Calculated properties

Compound	Space group	Functional	Remark	Energy of formation [eV/atom]
InO8Rh2ScZn2	#12	AM05	-	-1.6
magnesium boron nitride	#123	PBEsol	-	-0.9
Al5Cu	#47	HSE06	doubtful: it includes the strain energy of another functional's geometry	0.0
MoPb2	I4/mcm	r²SCAN+SOC	-	0.4
C4Si3Zr	#160	mBEEF	-	-0.2
Rh2Ni	Immm	r2SCAN	-	0.0
B1 scandium monoselenide	-	SevenNet-0 (machine-learned potential)	-	-1.6
Al4Ca2CuPd	#38	PET-MAD-S 1.6 (machine-learned potential)	-	-0.5
N6TiZr5	#123	PET-OMat-S (machine-learned potential)	-	-1.8
Al2CaCu4Hf	#187	SOGGA11	-	-0.3
Hg2MgTe4Zn	#25	MACE-MPA-0 (machine-learned potential)	-	-0.4
InAl3N3As	R3m	SCAN+rVV10	-	-0.7